A (010) slab of TaW3 in Immm (6.7 Å thick film) was studied in r²SCAN+rVV10, where its computed band-gap energy equals 0.00 eV.

Within SevenNet-0 (machine-learned potential), Al3GaP3Sb in Amm2 is found to have a V/N of 22.5 A^3/atom.

Within PBEsol, a neutral Sc vacancy (V_{Sc}) in ScTiCu4Al2 in P4/mmm (32 atoms per supercell, pure elements as reference) is found to have an E_form of 2.76 eV.

Pb2Sn2Te3Se in Cm was studied in rev-vdW-DF2, where its V/N equals 31.9 A^3/atom.

Within LDA, Y3NiSn5 in P-62m is found to have a DOS near EF (about ±0.2 eV) of 0.608 states/eV per atom.

Within HSE06, Ta5Bi in P2/m is found to have a DOS near EF (about ±0.4 eV) of 0.514 states/eV per atom.

Within LDA, a (101) slab of Ti2Ag in I4/mmm (8.4 Å thick film) is found to have a DOS near EF (about ±0.2 eV) of 1.273 states/eV per atom.

A (311) slab of damiaoite (PtIn2) (9.6 Å thick film) was studied in r²SCAN, where its surface energy equals 1.20 J/m2.